Calculated properties

Task: estimate the PET-MAD-S 1.6 (machine-learned potential) result for monoclinic Cd2Ir2AlSn3 [Cm].
Answer: ΔE_f -0.2 eV atom⁻¹

Task: estimate the PBEsol result for hexagonal HfPdNiAl [P63mc].
Answer: ΔE_f -0.7 eV atom⁻¹

Task: estimate the OFR2 result for MoIr5RhGa [Pmmm].
Answer: ΔE_f -0.3 eV atom⁻¹

Task: estimate the PBEsol result for hexagonal CaYPt4In2 [P-6m2].
Answer: ΔE_f -0.8 eV atom⁻¹

Q: What does LDA give for hexagonal ordered Sc2In0.5Ga0.5N [P-6m2] (remark: doubtful: it includes the strain energy of another functional's geometry)?
A: The ΔE_f is -1.5 eV atom⁻¹.

Task: estimate the HSE06 result for monoclinic V5Cr6MoGe4 [C2] (remark: doubtful: it includes the strain energy of another functional's geometry).
Answer: ΔE_f 0.1 eV atom⁻¹

Q: What does PBEsol give for tetragonal ordered Ta0.2Nb0.8Ru [P4/m]?
A: The ΔE_f is -0.2 eV atom⁻¹.

Q: What does r2SCAN give for tetragonal ordered Sn0.125Ge0.125Si0.75 [P-42m]?
A: The ΔE_f is 0.1 eV atom⁻¹.

Q: What does AM05 give for SrCaCo4Ga4 [F222] (remark: doubtful: it includes the strain energy of another functional's geometry)?
A: The ΔE_f is -0.2 eV atom⁻¹.

Q: What does PBEsol give for orthorhombic GdYCuO4 [Cmcm]?
A: The ΔE_f is -2.7 eV atom⁻¹.

Q: What does r2SCAN give for Hg2ZnSTe2 [I-4m2]?
A: The ΔE_f is -0.3 eV atom⁻¹.

Task: estimate the PBEsol result for triclinic ordered CuTe0.375Se0.125S0.5 [P1].
Answer: ΔE_f 0.0 eV atom⁻¹

Q: What does HSE06 give for trigonal ordered In0.75Al0.25As [P3m1]?
A: The ΔE_f is -0.4 eV atom⁻¹.

Q: What does rVV10 give for orthorhombic TaMoS2Se2 [Pmc21]?
A: The ΔE_f is -0.9 eV atom⁻¹.

Q: What does PET-OMAD-S (machine-learned potential) give for tetragonal TaMo3 [P4/nmm]?
A: The ΔE_f is -0.1 eV atom⁻¹.

Task: estimate the r2SCAN+D4 result for monoclinic CaAuInGa [C2/m] (remark: doubtful: it includes the strain energy of another functional's geometry).
Answer: ΔE_f -0.6 eV atom⁻¹

Task: estimate the PBEsol result for Fe2CoNi [Pmmm].
Answer: ΔE_f 0.0 eV atom⁻¹

Q: What does SevenNet-0 (machine-learned potential) give for triclinic Ca3MgNb2N6 [P1]?
A: The ΔE_f is -1.1 eV atom⁻¹.

Q: What does MACE-MPA-0 (machine-learned potential) give for tetragonal Ni4Cu3 [I4/mmm]?
A: The ΔE_f is 0.0 eV atom⁻¹.

Q: What does r2SCAN give for orthorhombic ordered ZrTe0.25Se0.75 [Pmm2]?
A: The ΔE_f is -1.3 eV atom⁻¹.

Task: estimate the r2SCAN result for GeSeO [P31].
Answer: ΔE_f -0.9 eV atom⁻¹

Q: What does r2SCAN+SOC give for tetragonal TiRh8 [I4/mmm] (remark: doubtful: it includes the strain energy of another functional's geometry)?
A: The ΔE_f is -0.3 eV atom⁻¹.

Q: What does MACE-MPA-0 (machine-learned potential) give for monoclinic Ag8Al3 [C2/m]?
A: The ΔE_f is -0.1 eV atom⁻¹.

Q: What does HSE06 give for hexagonal Gd3Ag3Si2Ge [P-62m] (remark: doubtful: it includes the strain energy of another functional's geometry)?
A: The ΔE_f is -0.6 eV atom⁻¹.